First-principles data

UPb2TeO8 (P21/c), (001) surface, 7.9 Å film / PBEsol / calculated band gap 1.8 eV
InGaBAs3 (P1), Fe-for-Ga substitution (FeGa) (site 2 of 2), site fraction 1/4 / r2SCAN / lattice constant a 3.817 Å / lattice constant b 6.778 Å / lattice constant c 10.35 Å / mean distance from the doped site to its 4 nearest neighbours 2.386 Å / change in volume per atom -1.585 %
intermetallic Ca2LaAu2, film with its surfaces parallel to the (101) planes, ≈8-Å-thick layer with the outermost Ca substituted by Mg, indices in the ordered crystal's lattice basis / rMS-RPBEl / work function 2.9 eV
Ru2NiCu5 (P3m1) / PET-OMat-S (machine-learned potential) / elastic constant C44 54.70 GPa / Poisson's ratio (Hill average) 0.325 / longitudinal speed of sound in a polycrystal 5.258 km/s / transverse speed of sound in a polycrystal 2.678 km/s / elastic Debye temperature 386.2 K
SiSSe (Cmmm), I-for-Se substitution (ISe), site fraction 1/16 / r²SCAN+D3(BJ) / lattice constant a 8.520 Å / lattice constant b 9.912 Å / lattice constant c 3.574 Å / mean distance from the doped site to its 2 nearest neighbours 2.604 Å / change in volume per atom 1.644 %
intermetallic Mn2ZnGa (P4/mmm) / r2SCAN / density of states within about 0.4 eV of the Fermi level 0.553 states/eV per atom / spin polarisation near the Fermi level -35.27 % / largest spin moment on one atom 3.360 μB
Zr2Co3Si4 (Cmce), (110) surface, 4.8 Å film / PBEsol / density of states within about 0.2 eV of the Fermi level 0.879 states/eV per atom
ScCo2NiC (scandium cobalt nickel carbide) (P4/mmm), neutral Sc antisite on the Ni site (ScNi), pure-element reservoirs, 30-atom supercell / SOGGA (remark: doubtful: it includes the strain energy of another functional's geometry) / defect formation energy 0.3 eV
LaIr2GeSi(100) surface (I4mm), 16.5 Å thick film / HISS / calculated band gap 0.0 eV
intermetallic Cr5Mn (C2/m) / PBEsol / volume 11 Å³/atom
LaTiPt2Zn (I-4m2), (100) surface, 6.0 Å film / r2SCAN / mean distance to the nearest neighbour 2.638 Å / distance between the film's outermost nuclei 4.100 Å / shortest distance between two atoms 2.478 Å
intermetallic La5InAl4 (P4/mmm), Tl-for-Al substitution (TlAl) (site 2 of 2), site fraction 1/16 / r2SCAN / substitution energy -0.2 eV
NiCu2Al (R3m), (11-20) surface, 5.2 Å film / HISS / calculated band gap 0.0 eV
CdSn4Se5, (001) film, about 15 Å thick ({100} on the underlying cubic axes), with Te for the outermost Se / HSE06 / calculated band gap 0.0 eV
Cs4PtO4 (C2/m), (010) surface, 6.6 Å film / r2SCAN / electron affinity 1.4 eV
Y2Ni2Te (yttrium nickel telluride) (P-6m2), (11-20) surface plane, 4.0 Å thick film / r2SCAN / density of states within about 0.2 eV of the Fermi level 0.666 states/eV per atom
MgCdSn8Te10 (P4/m) / PBEsol / volume 30 Å³/atom
ZrCoC (zirconium cobalt carbide) (P-62m) / PBEsol / density of states within about 0.2 eV of the Fermi level 0.617 states/eV per atom / spin polarisation near the Fermi level 19.63 % / shear modulus (Hill average) 98.58 GPa / Young's modulus (Hill average) 261.6 GPa / elastic constant C11 327.8 GPa / elastic constant C12 192.3 GPa
intermetallic Mg9LaY2 (R-3m), Sr-for-La substitution (SrLa), site fraction 1/4 / mBEEF (remark: doubtful: it includes the strain energy of another functional's geometry) / substitution energy 0.1 eV
intermetallic MgZrIrCo (F-43m), Pt-for-Co substitution (PtCo), site fraction 1/8 / PBEsol / density of states within about 0.4 eV of the Fermi level 0.450 states/eV per atom / spin polarisation near the Fermi level 5.01 % / largest spin moment on one atom 0.713 μB
W7Mo5 (Cmmm), neutral W-on-Mo antisite (site 3 of 3), 24-atom cell, W-rich / PET-OMAD-S (machine-learned potential) / defect formation energy 0.0 eV
intermetallic Sr2CaAg2Al7 (C2/m) / r2SCAN / density of states within about 0.4 eV of the Fermi level 0.380 states/eV per atom
Heusler Co2MnGa / PBEsol+DMFT / largest lasting moment of a d shell in the paramagnet 3.292 μB / largest instantaneous moment of a d shell 3.504 μB
InS (Pnnm), Ni substituting for S, 1 in 16 / PET-OMat-S (machine-learned potential) / substitution energy 2.3 eV